Compound & Space group & System & Method & Remark & Result \\
\hline
Al1 B7 N8 & Fmm2, #42 & external pressure of 2 GPa & PBE+D3(BJ) & - & harmonic mean of the directional hole effective masses 1.295 m_0 \\
monoclinic hafnium(IV) oxide & P2_1/c, #14 & - & DFT (PBEsol) & - & harmonic mean of the directional hole effective masses 2.397 m_0 \\
mercury monochloride & I4/mmm, #139 & biaxially strained by +1% in the (100) plane & r2SCAN+D3(BJ) & doubtful & harmonic mean of the directional hole effective masses 1.410 m_0 \\
As1 I5 Mg4 & I4/mmm, #139 & - & vdW-DF-C09 & - & harmonic mean of the directional hole effective masses 0.573 m_0 \\
Cs2 O12 Sr1 V4 & P4/mmm, #123 & - & GLLB-SC & doubtful & harmonic mean of the directional hole effective masses 3.720 m_0 \\
Mo1 Se6 Te2 W3 & Pmm2, #25 & - & PBE+D3(BJ) & - & harmonic mean of the directional hole effective masses 0.979 m_0; G_Hill 42.92 GPa; aggregate Young's modulus Y (VRH) 102.0 GPa; Voigt-Reuss-Hill Poisson ratio ν_VRH 0.189 \\
ordered InP0.8As0.2 & I-4m2, #119 & biaxially strained by +1.5% in the (001) plane & DFT (r2SCAN) & - & harmonic mean of the directional hole effective masses 0.124 m_0; E_strain 3.109 meV per atom; direction-averaged in-plane stress σip (positive for tension) 1.270 GPa \\
Ba2 O6 Sn1 Ti1 & P4/mmm, #123 & biaxially strained by +1% in the (001) plane, cell otherwise fixed & DFT (LDA) & doubtful & harmonic mean of the directional hole effective masses 1.155 m_0 \\